Within DD-PBE0 on HSE06 geometries, a Cd_Al center in wurtzite aluminum nitride (q = +1, S = 1, approximate C1 symmetry) is found to have a N↑ − N↓ summed over all Al atoms of 0.00 electrons, a N↑ − N↓ summed over all Cd atoms of 0.10 electrons and a N↑ − N↓ summed over all N atoms of 1.90 electrons.
A Ru_i center in α-alumina (q = 0, S = 1, approximate S6 symmetry) was studied in PBEsol on HSE06 geometries (remark: the ground state is unsure), where its N↑ − N↓ summed over all Al atoms equals 0.01 electrons, its N↑ − N↓ summed over all O atoms equals 0.48 electrons and its N↑ − N↓ summed over all Ru atoms equals 1.52 electrons.